First-principles data

elementary step RuH2(ads) + H(ads) → RuH(ads) + H2(ads) on the Al-terminated (100) surface of RuAl
functional: RPBE//rev-vdW-DF2
remark: this method puts whole depositions too far uphill
energy of reaction with all species adsorbed separately: 1.12 eV

SiClOCH(CH3)2(ads) → CH3CH(CH3)O(ads) + SiCl(ads) on C54-phase TiSi2(111) with Si termination
functional: rev-vdW-DF2
remark: not checked against measurements
energy of reaction with all species adsorbed separately: 0.22 eV

CH2C(CH2)CO(a) → CH2CCH2(a) + CO(a) on the ruthenium (10-11) surface
functional: r2SCAN+rVV10//rev-vdW-DF2
remark: not checked against measurements
energy of reaction with all species adsorbed separately: -0.66 eV

clean TiN(100) surface, reaction Hf(MeCp)2Me(OMe) → C14H19HfO* + H* (by C-H scission, with the H going to the surface's N; Hf(MeCp)2Me(OMe) = methoxo(methyl)bis(methylcyclopentadienyl)hafnium), 1.16 nm² supercell
functional: optB88-vdW//r2SCAN+rVV10
remark: not checked against measurements
ΔE_r for forming the adsorbed products from the non-interacting reactants: -0.42 eV

cyclo[CH(CH3)CH2CH2CH2CH2]* + * → cyclo[C(CH3)CH2CH2CH2CH2]* + H* over Rh(211)
functional: r2SCAN+rVV10//rev-vdW-DF2
remark: not checked against measurements; the slab's lower magnetic state isn't used
energy of reaction with all species adsorbed separately: -0.41 eV

hydroxylated monoclinic ZrO2(-111), with 4.5 bridging OH per nm², reaction Ru(tmm)(CO)3 → Ru(tmm)(CO)2* + CO (Ru(tmm)(CO)3 = tricarbonyl(trimethylenemethane)ruthenium) at a full inhibitor layer of aniline (bound by aniline + OH* → C6H6N* + H2O; 2.3 per nm²), 1.33 nm² cell
functional: optB88-vdW//r2SCAN+rVV10
remark: not checked against measurements; other bonds change too
E(separated products) − E(separated reactants): 0.42 eV

TaI5 + SiCl3 → TaI4 + SiCl3I reaction with all species adsorbed on Si-terminated TaSi2(10-12)
functional: rev-vdW-DF2
remark: this method puts whole depositions too far uphill
energy of reaction with all species adsorbed separately: 0.14 eV

silicon (100)-(2×1) with a single hydrogen on each dimer atom, etch step (*Si)2(*SiH)SiCl + Cl(g) → Si-Cl-Si, with the radical bridging the two atoms whose bond has parted (Cl• breaking the Si-Si dimer bond), 1.18 nm² surface cell
functional: HSE06-D3(BJ)//r2SCAN+rVV10
remark: not checked against measurements; its electronic state is in doubt; without the halogen atom's spin-orbit coupling
ΔE_rxn (separated reactants → product): -1.54 eV

dissociation of adsorbed SiClI2 into SiClI* and I* on Si-terminated CoSi2(111)
functional: RPBE//rev-vdW-DF2
remark: not checked against measurements
energy of reaction with all species adsorbed separately: -0.43 eV

amorphous InGaZnO4 with 6.9 OH per nm², reaction O-H* + O-BCl2* → (O)2BCl* + HCl (later ligand exchange; following O-H* + BCl3 → O-BCl2* + HCl; the grafted B is bonded to one O and one OH of the surface), 1.16 nm² cell
functional: rev-vdW-DF2//r2SCAN+rVV10
remark: not checked against measurements; one patch of a glass that a learned potential made; the initial surface has a lower form
reaction energy ΔE_r to the isolated products: 0.43 eV
reaction energy to the adsorbed products, before desorption: -0.03 eV

clean Mo(110) surface, reaction C4H10O3P* → C4H9* + HO3P* at a full inhibitor layer of butylphosphonic acid (bound by BuPO3H2 → PC4H10O3* + ½ H2; 5.9 per nm²), 1.54 nm² supercell
functional: optB88-vdW//r2SCAN+rVV10
remark: r2SCAN+rVV10 missed its lab check on layers' densities and losses; a structure isn't fully relaxed; other bonds change too; the products may lie far above their lowest places
reaction energy to the adsorbed products: 4.88 eV

a-MoO3 with 4.1 OH/nm² (Mo native oxide model), reaction O-H* + MoO2Cl2 → O-MoO2Cl* + HCl at a full inhibitor layer of aniline (bound by aniline + OH* → C6H6N* + H2O; 2.7 per nm²), 1.46 nm² supercell
functional: rev-vdW-DF2//r2SCAN+rVV10
remark: not checked against measurements; one patch of a glass that a learned potential made
ΔE_r for forming the adsorbed products from the non-interacting reactants: -0.46 eV
E(separated products) − E(separated reactants): -0.03 eV

bare Ge(100) slab with buckled Ge–Ge dimers in p(2×2) periodicity, reaction B2H6 → B2H5* + H*, 1.28 nm² supercell
functional: rev-vdW-DF2//r2SCAN+rVV10
remark: not checked against measurements; other bonds change too
ΔE_r for forming the adsorbed products from the non-interacting reactants: -0.91 eV

conversion of adsorbed IrF2 and adsorbed hydrogen into adsorbed IrF and adsorbed HF on Ir(111)
functional: rev-vdW-DF2
remark: this method puts whole depositions too far uphill
energy of reaction with all species adsorbed separately: -0.24 eV

amorphous HfO2 with 6.7 OH per nm², reaction OH* + aniline → NHPh* + H2O, 1.19 nm² cell
functional: optB88-vdW//r2SCAN+rVV10
remark: not checked against measurements; one patch of a glass that a learned potential made
ΔE_r for forming the adsorbed products from the non-interacting reactants: -0.36 eV
E(separated products) − E(separated reactants): 0.29 eV
reaction energy for desorption of the gaseous product: 0.65 eV

reaction Ta(N(CH3)2)5(NH)* → Ta(N(CH3)2)4(NH)* + N(CH3)2* on N-terminated ε-TaN(10-11)
functional: optB88-vdW//rev-vdW-DF2
remark: this method puts whole depositions too far uphill
energy of reaction with all species adsorbed separately: -2.71 eV

amorphous SiBCN with 8% H (modelled as Si28B24N54C8H10), reaction Si-C + HF → Si-F + H-C of one molecule with one Si-C bond, at one 1.77 Å bond picked for a low product, with the attacked Si bonded to 2 N and 1 C, and the leaving C to 1 B and 2 Si at angles of 110° and 117° to the bond
functional: rev-vdW-DF2 on r2SCAN+rVV10 geometries
remark: the same calculation in r2SCAN+rVV10 missed its lab check on reaction energies; the glass is a bond-switching model; other bonds change too; this glass's gap and easiest reactions may be those of defects; the molecule splits at another bond first; the attacked bond doesn't fully break
E(product) − E(empty glass) − E(free molecule): -3.35 eV

otherwise clean Si0.5Ge0.5(001)-(2×1) strained to the Si lattice constant (−2.0%), reaction SiH2CH3* → SiH(CH3)* + H* (decomposition of an adsorbed fragment; the group's H moves to a surface Si atom that is three or more bonds from its site, and its Si atom bonds to a surface Ge atom that is two bonds from its site) at the two atoms of one dimer (Si-SiH2CH3 and Si-H), 2.36 nm² surface cell
functional: RPBE//r2SCAN+rVV10
remark: not checked against measurements; a state with two lone dangling bonds may have a lower, spin-polarized form; one random arrangement of the alloy
ΔE_rxn: 0.24 eV

amorphous WO3 with 4.1 OH per nm² (a model of tungsten's native oxide), reaction SiMe2(NMe2)2 → SiMe2(NMe2)* + NMe2* (SiMe2(NMe2)2 = bis(dimethylamino)dimethylsilane), 1.46 nm² cell
functional: ωB97M-V//r2SCAN+rVV10
remark: not checked against measurements; one patch of a glass that a learned potential made
ΔE_r for forming the adsorbed products from the non-interacting reactants: -1.47 eV

reaction COH* → OH* + C* on Ni/Si-terminated NiSi(010) (axes b < a < c)
functional: optB88-vdW//rev-vdW-DF2
remark: not checked against measurements
energy of reaction with all species adsorbed separately: -1.22 eV

reaction Hf(N(CH3)2)2N* + H* → Hf(N(CH3)2)N* + HN(CH3)2* on Hf/N-terminated HfN(100)
functional: rev-vdW-DF2
remark: this method puts whole depositions too far uphill; the program warned about an electronic state
energy of reaction with all species adsorbed separately: 1.51 eV

CuCl(110), ligand transfer Cl* + Hacac → acac* + HCl, which hands acac to a top Cu atom (originally bonded to 3 Cl), 1.60 nm² cell
functional: RPBE//r2SCAN+rVV10
remark: not checked against measurements; the product has a lower form; the whole slab distorted, so it may not be the real surface
energy of reaction between the separated reactants and the separated products: 1.43 eV
desorption energy of the gaseous reaction product: -0.21 eV

Cu2O(100) with a bridging OH density of 5.6 nm⁻², as a model of the native oxide on Cu, reaction Ru(PhEt)(Et-chd) → C16H21Ru* + H* (by C-H scission; Ru(PhEt)(Et-chd) = (1-ethyl-1,4-cyclohexadiene)(ethylbenzene)ruthenium), 1.43 nm² supercell
functional: HSE06-D3(BJ)//r2SCAN+rVV10
remark: not checked against measurements
ΔE_r for forming the adsorbed products from the non-interacting reactants: 0.16 eV

methylated amorphous SiO2 (a model of SiOCH), with 2.8 Si-CH3 and 1.4 OH per nm², reaction OH* + PhPO3H2 → C6H6O3P* + H2O (PhPO3H2 = phenylphosphonic acid), 1.45 nm² cell
functional: rev-vdW-DF2//r2SCAN+rVV10
remark: not checked against measurements; one patch of a glass that a learned potential made; the slab may have a lower form
E(separated products) − E(separated reactants): -0.48 eV

the reaction SiCl2I* → SiCl2* + I* on Si-terminated hexagonal MoSi2(10-11)
functional: rev-vdW-DF2
remark: not checked against measurements; the surface itself rearranges
energy of reaction with all species adsorbed separately: -0.82 eV

reaction AlCpCl* → Al(Cp)* + Cl* on Al-terminated γ-TiAl(110)
functional: RPBE//rev-vdW-DF2
remark: this method puts whole depositions too far uphill
energy of reaction with all species adsorbed separately: 0.09 eV

elementary step CH2NH2* → CH2NH* + H* at the Co/Si-terminated (100) surface of CoSi
functional: RPBE//rev-vdW-DF2
remark: not checked against measurements
energy of reaction with all species adsorbed separately: 0.11 eV

cyclo[C(CH2CH3)(SiCl3)CHCHCHCH](ad) → C2H5C5H4(ad) + SiCl3(ad) step on the Si termination of IrSi(011) (unit cell with b < a < c)
functional: optB88-vdW//rev-vdW-DF2
remark: not checked against measurements
energy of reaction with all species adsorbed separately: -0.86 eV

(CH3)3CNH2(a) → CH3C(CH2)(CH3)NH2(a) + H(a) on the Cu(111) facet
functional: optB88-vdW//rev-vdW-DF2
remark: not checked against measurements
energy of reaction with all species adsorbed separately: 0.89 eV

reaction Al(CH3CH(CH2)CH3)(EtCp)* → Al(EtCp)* + CH3CH(CH2)CH3* on Al/Ir-terminated IrAl(110)
functional: rev-vdW-DF2
remark: this method puts whole depositions too far uphill
energy of reaction with all species adsorbed separately: 0.22 eV

Si(001) surface with a 2×1 surface unit cell and H termination, reaction Cl(g) + H* → HCl(g) (abstraction by a radical) at a surface Ge atom next to Si, 2.36 nm² surface cell
functional: rev-vdW-DF2//r2SCAN+rVV10
remark: not checked against measurements
E(separated products) − E(separated reactants): -1.46 eV
product-complex energy relative to the separated reactants (products adsorbed, not yet desorbed): -1.68 eV
energy cost of desorbing the gaseous product from the surface: 0.22 eV

organosilicate glass (SiCOH) with one methyl group to each Si (modelled as Si22C22O33H66), reaction Si-O + NH3 → Si-NH2 + H-O of one molecule with one Si-O bond, lowest found in a search over such bonds
functional: r2SCAN+rVV10
remark: this method missed its lab check on reaction energies; the glass is a bond-switching model
E(product) − E(empty glass) − E(free molecule): -0.11 eV